Simulation summary

CuLaSeS (space group No. 14)
functional: r2SCAN meta-GGA
electrons per atom (filled shells, La 5d): 1.8
electrons per atom (filled shells, La 4f): 0.2
band centre from the valence band top (filled shells, La 4f): -2.00 eV
electrons per atom (filled shells, Cu 3d): 9.7
band centre from the valence band top (filled shells, Cu 3d): -2.09 eV
electrons per atom (filled shells, Se 4p): 4.8

BiAcO4 (space group No. 14)
functional: r2SCAN meta-GGA
electrons per atom (filled shells, Bi 6s): 1.0
band centre from the valence band top (filled shells, Bi 6s): -8.43 eV
electrons per atom (filled shells, Bi 6p): 1.1
band centre from the valence band top (filled shells, Bi 6p): -3.63 eV
electrons per atom (filled shells, Ac 6d): 1.0
band centre from the valence band top (filled shells, Ac 6d): -1.98 eV

NiCoNbB2 (space group No. 119)
functional: r2SCAN meta-GGA
electrons per atom (filled shells, Nb 4d): 4.1
band centre from the Fermi level (filled shells, Nb 4d): -3.49 eV
electrons per atom (filled shells, Co 3d): 7.8
band centre from the Fermi level (filled shells, Co 3d): -2.29 eV
electrons per atom (filled shells, Ni 3d): 8.7
band centre from the Fermi level (filled shells, Ni 3d): -3.02 eV

Al3GaZn3 (space group No. 176)
functional: r2SCAN meta-GGA
electrons per atom (filled shells, Al 3p): 2.4
band centre from the Fermi level (filled shells, Al 3p): -4.65 eV

Al9Ir3Ca2 (space group No. 63)
functional: r2SCAN meta-GGA
electrons per atom (filled shells, Ir 5d): 8.3
band centre from the Fermi level (filled shells, Ir 5d): -3.17 eV
electrons per atom (filled shells, Al 3p): 2.3
band centre from the Fermi level (filled shells, Al 3p): -3.47 eV

InPdTi6 (space group No. 200)
functional: r2SCAN meta-GGA
electrons per atom (filled shells, In 5p): 2.8
band centre from the Fermi level (filled shells, In 5p): -2.51 eV

Ti2UO6 (space group No. 12)
functional: r²SCAN+U
electrons per atom (filled shells, O 2p): 4.8
band centre from the valence band top (filled shells, O 2p): -4.36 eV

ZrScF6 (space group No. 225)
functional: r2SCAN meta-GGA
electrons per atom (filled shells, Sc 3d): 1.1
band centre from the Fermi level (filled shells, Sc 3d): -7.15 eV
electrons per atom (filled shells, Zr 4d): 1.8
band centre from the Fermi level (filled shells, Zr 4d): -6.47 eV
electrons per atom (filled shells, F 2p): 5.6
band centre from the Fermi level (filled shells, F 2p): -8.69 eV